DFT results

DFT (r2SCAN) run on amorphous InGaZnO4 generated with a cooling rate of 3 K/ps, Ga atom (bonded to 4 O at 1.79 to 1.91 Å), quenched sample no. 7, free of defects (remark: such values missed their lab check; a learned potential made the glass) finished: ⁷¹Ga QCC (C_Q) = -16.4 MHz, EFG tensor asymmetry = 0.79